First-principles data

monoclinic Co2Hf3Si4 in C2/m, #12, neutral cobalt-site vacancy, calculated in a cell of 27 atoms; r2SCAN; density of states N(E) averaged over approximately EF ± 0.4 eV: 0.489 states/eV per atom
fcc Ir in Fm-3m, Ag substituting for Ir, 6.25% Ag; optB88-vdW; density of states N(E) averaged over approximately EF ± 0.4 eV: 1.039 states/eV per atom
tetragonal CuGaHf4 in P4/mcc, #124; PBEsol; density of states N(E) averaged over approximately EF ± 0.4 eV: 1.123 states/eV per atom
Mg2Ni4C in I41/amd; BEEF-vdW; density of states N(E) averaged over approximately EF ± 0.4 eV: 0.525 states/eV per atom
tetragonal AgRh2Se4 in I4_1/amd, #141, tellurium substituting for selenium, 1 in every 16 substituted; TM; density of states N(E) averaged over approximately EF ± 0.4 eV: 0.492 states/eV per atom
W3B2 in P4/mbm; PBEsol; density of states N(E) averaged over approximately EF ± 0.4 eV: 0.436 states/eV per atom
TiMoNi2Al4 in Pmm2, neutral Al vacancy (next to 6 Al, 2 Mo, 2 Ni and 2 Ti), 32-atom cell; PBEsol; density of states N(E) averaged over approximately EF ± 0.4 eV: 0.689 states/eV per atom
trigonal InSbSn in P3m1, #156; HSE06 (remark: doubtful); density of states N(E) averaged over approximately EF ± 0.4 eV: 0.414 states/eV per atom
tetragonal BaGe2PdRh in I-4m2, #119; r²SCAN+SOC; density of states N(E) averaged over approximately EF ± 0.4 eV: 0.579 states/eV per atom
TiIrP in Pnma, neutral Ti-on-Ir antisite, 24-atom cell; N12; density of states N(E) averaged over approximately EF ± 0.4 eV: 0.563 states/eV per atom
cubic ordered Ta0.4375Nb0.5625 in Pm-3m, #221, neutral tantalum-site vacancy (site 2 of 3), calculated in a cell of 32 atoms; OFR2; density of states N(E) averaged over approximately EF ± 0.4 eV: 1.228 states/eV per atom
tetragonal Co2Mo3Ru10Ta in I4/mmm, #139; PBEsol; density of states N(E) averaged over approximately EF ± 0.4 eV: 0.984 states/eV per atom; alloy formation enthalpy from the P4/mmm parent compounds Ta2Ru5Co and Mo2Ru5Co: -4.202 meV atom⁻¹